DFT results

compound, symmetry, case, functional, result
Sb4P3I3, Pm, at 3 GPa, DFT (PBEsol), theoretical electronic band gap 0.00 eV
La2FeAlO6, P4/mmm, -, BLYP, "near-Fermi-level density of states (DOS, window half-width ≈ 0.2 eV) 0.258 states/eV per atom; spin polarization around the Fermi energy -58.18 %"